r2SCAN+rVV10 run on Pt(111)/w-AlN(0001)/Pt(111) capacitor in short circuit, 6 cation planes thick, fcc Pt strained to fit the film, abrupt single-domain model (remark: not checked against measurements; the film is so thin that its interfaces distort its middle; an electrode reconstructed) finished: P⊥ (E = 0, mid-film structure, vs. layered hexagonal) = 135.2 μC/cm², electric displacement field at the center of the film = 135.2 μC/cm², out-of-plane strain ε33 at the film's midplane (reference: bulk at the same in-plane lattice) = 0.0 %
r2SCAN+rVV10 run on P4mm PbZr0.5Ti0.5O3(001) ferroelectric capacitor with SrO-terminated SrIrO3(001) top and bottom electrodes in short circuit, 17 cation planes thick, ending in (Zr,Ti)O2, ordered alloy, cubic perovskite SrIrO3 strained to fit the film, abrupt single-domain model (remark: not checked against measurements; a band edge is near the Fermi level in r2SCAN+rVV10, so carriers may spill into the film) finished: normal component of the zero-field polarisation for the structure at the film's mid-thickness = 66.8 μC/cm²
r2SCAN+rVV10 run on zero-bias MIM junction of FE Hf0.5Zr0.5O2(001) (Pca2_1) with Mo(110) on both sides, 8 cation planes thick, ordered alloy, at +2% biaxial strain, bcc Mo strained to fit the film, abrupt single-domain model, polarization counted from cubic fluorite (remark: not checked against measurements) finished: normal component of the zero-field polarization for the geometry of the film's central layers, measured from centrosymmetric cubic fluorite = 48.4 μC/cm², electric displacement field at the center of the film = 48.1 μC/cm², out-of-plane strain ε33 at the film's midplane (reference: bulk at the same in-plane lattice) = -0.2 %, bulk ⟨Δz⟩ (mean out-of-plane polar cation–anion offset) = 0.27 Å
r2SCAN+rVV10 run on zero-bias MIM junction of FE HfO2(001) (Pca2_1) with Ru(0001) on both sides, 8 cation planes thick, hcp Ru strained to fit the film, abrupt single-domain model, polarization counted from cubic fluorite (remark: not checked against measurements; the electrode is strained by up to 6.4%) finished: normal component of the zero-field polarization for the geometry of the film's central layers, measured from centrosymmetric cubic fluorite = 58.4 μC/cm², electric displacement field at the center of the film = 59.0 μC/cm², out-of-plane strain ε33 at the film's midplane (reference: bulk at the same in-plane lattice) = -0.2 %
r2SCAN+rVV10 run on a shorted capacitor of polar (Pca21) Hf0.5Zr0.5O2 (001) between W(110) electrodes, 8 cation planes thick, ordered alloy, bcc W strained to fit the film, abrupt single-domain model, polarization counted from cubic fluorite, with Al in place of all the outermost cations and 1/2 O removed for each outermost cation at its top interface, polarized toward the top interface (remark: not checked against measurements) finished: normal component of the zero-field polarization for the geometry of the film's central layers, measured from centrosymmetric cubic fluorite = 55.0 μC/cm², electric displacement field at the center of the film = 54.7 μC/cm², out-of-plane strain ε33 at the film's midplane (reference: bulk at the same in-plane lattice) = -0.1 %, bulk ⟨Δz⟩ (mean out-of-plane polar cation–anion offset) = 0.29 Å
r2SCAN+rVV10 run on zero-bias MIM junction of FE Hf0.5Zr0.5O2(111) (Pca2_1) with Ru(0001) on both sides, 4 cation planes thick, ordered alloy, hcp Ru strained to fit the film, abrupt single-domain model, polarization counted from cubic fluorite (remark: not checked against measurements; rough, as the film has no bulk-like middle) finished: normal component of the zero-field polarization for the geometry of the film's central layers, measured from centrosymmetric cubic fluorite = 36.4 μC/cm², out-of-plane strain ε33 at the film's midplane (reference: bulk at the same in-plane lattice) = 0.1 %
r2SCAN+rVV10 run on Pca2_1 Hf0.5Zr0.5O2(001) ferroelectric capacitor with RuAl(110) top and bottom electrodes in short circuit, 8 cation planes thick, ordered alloy, CsCl-type RuAl strained to fit the film, abrupt single-domain model, polarization counted from cubic fluorite (remark: not checked against measurements) finished: normal component of the zero-field polarization for the geometry of the film's central layers, measured from centrosymmetric cubic fluorite = 54.7 μC/cm², electric displacement field at the center of the film = 54.3 μC/cm², out-of-plane strain ε33 at the film's midplane (reference: bulk at the same in-plane lattice) = -0.1 %, bulk ⟨Δz⟩ (mean out-of-plane polar cation–anion offset) = 0.29 Å
r2SCAN+rVV10 run on short-circuited NiAl/KNbO3/NiAl (001) heterostructure with Ni-terminated NiAl and with KNbO3 in the tetragonal P4mm phase, 17 cation planes thick, ending in NbO2, CsCl-type NiAl strained to fit the film, abrupt single-domain model (remark: not checked against measurements; carriers spilled into the film in r2SCAN+rVV10, so barriers and fields reflect a pinned band edge, not the interface) finished: normal component of the zero-field polarisation for the structure at the film's mid-thickness = 30.6 μC/cm²
r2SCAN+rVV10 run on short-circuited VN(111)/AlN(0001)/VN(111) capacitor with a wurtzite film and V-terminated electrodes, 8 cation planes thick, rock-salt VN strained to fit the film, abrupt single-domain model (remark: not checked against measurements; the electrode is strained by up to 5.6%; an electrode reconstructed) finished: P⊥ (E = 0, mid-film structure, vs. layered hexagonal) = 138.5 μC/cm², electric displacement field at the center of the film = 141.8 μC/cm², out-of-plane strain ε33 at the film's midplane (reference: bulk at the same in-plane lattice) = 0.2 %
r2SCAN+rVV10 run on orthorhombic (Pca2_1) ZrO2(111) ferroelectric capacitor with W-terminated WN(0001) electrodes at zero bias, 6 cation planes thick, NiAs-type WN strained to fit the film, abrupt single-domain model, polarization counted from cubic fluorite (remark: not checked against measurements) finished: normal component of the zero-field polarization for the geometry of the film's central layers, measured from centrosymmetric cubic fluorite = 40.0 μC/cm², electric displacement field at the center of the film = 42.1 μC/cm², out-of-plane strain ε33 at the film's midplane (reference: bulk at the same in-plane lattice) = -0.2 %, bulk ⟨Δz⟩ (mean out-of-plane polar cation–anion offset) = 0.17 Å
r2SCAN+rVV10 run on w-AlN(0001) capacitor with NbO2-terminated SrNbO3(001) electrodes under short-circuit boundary conditions, 8 cation planes thick, cubic perovskite SrNbO3 strained to fit the film, abrupt single-domain model (remark: not checked against measurements; the electrode is strained by up to 5.7%; an electrode reconstructed) finished: P⊥ (E = 0, mid-film structure, vs. layered hexagonal) = 133.9 μC/cm², electric displacement field at the center of the film = 132.9 μC/cm², out-of-plane strain ε33 at the film's midplane (reference: bulk at the same in-plane lattice) = -0.1 %
r2SCAN+rVV10 run on zero-bias MIM junction of FE Hf0.5Zr0.5O2(001) (Pca2_1) with Pt(111) on both sides, 8 cation planes thick, ordered alloy, fcc Pt strained to fit the film, abrupt single-domain model, polarization counted from cubic fluorite (remark: not checked against measurements; the electrode is strained by up to 5.7%; an electrode reconstructed) finished: normal component of the zero-field polarization for the geometry of the film's central layers, measured from centrosymmetric cubic fluorite = 58.5 μC/cm², electric displacement field at the center of the film = 58.8 μC/cm², out-of-plane strain ε33 at the film's midplane (reference: bulk at the same in-plane lattice) = -0.3 %